CsBiF6 (R-3), (11-20) face, 8.2-Å-thick slab by PBE → mean nearest-neighbour (NN) spacing 2.166 Å, film thickness t from the outermost nuclear positions 7.221 Å, min. internuclear distance 2.026 Å
GeS (R3m), (11-20) surface, 3.8 Å film by PBEsol → mean nearest-neighbour (NN) spacing 2.441 Å, film thickness t from the outermost nuclear positions 1.851 Å, min. internuclear distance 2.441 Å